Simulation summary

| formula | space group | system | method | remark | heat of solution from its element [eV] |
|---|---|---|---|---|---|
| Sc2Ru5GaSi2 | P4/mbm | isolated Sn solute atom | DFT-r2SCAN | it replaces Ga; with a chemical potential of -1.02 eV for the replaced atom | -0.81 |
| B2 CoGa | Pm-3m | isolated Mn solute atom | DFT-r2SCAN | it replaces Ga; with a chemical potential of -0.38 eV for the replaced atom | -0.32 |